Calculated properties

With harmonic transition-state theory on rev-vdW-DF2, we obtain for the reaction Ru(cymene)(tmm)* → Ru(cyclo[C(C(CH3)2)CHCHC(CH3)CHCH])(tmm)* + H* on Ru(0001) precovered with 5.0 H per nm² (1.59 nm² cell, cymene: p-cymene, tmm: trimethylenemethane) (remark: this method missed its lab check on clean surfaces' barriers; the search may have missed a lower arrangement of the layer; may be too fast, as any rise to the separated fragments isn't counted) a log10 of the forward rate constant in s⁻¹ (200 °C) of 12.2, a log10 of the forward rate constant in s⁻¹ (300 °C) of 12.3 and a log10 of the forward rate constant in s⁻¹ (400 °C) of 12.4.
Calculations on the reaction MoCp(CO)(NO)* → MoCp(NO)* + CO* on Mo(110) with harmonic transition-state theory on optB88-vdW//rev-vdW-DF2 (remark: the same calculation in rev-vdW-DF2 missed its lab check on barriers) yield a log10 of the forward rate constant in s⁻¹ (200 °C) of 4.1, a log10 of the forward rate constant in s⁻¹ (300 °C) of 5.8, a log10 of the forward rate constant in s⁻¹ (400 °C) of 6.9 and a log10 of the backward rate constant in s⁻¹ (300 °C, per site at unit coverages) of 11.9.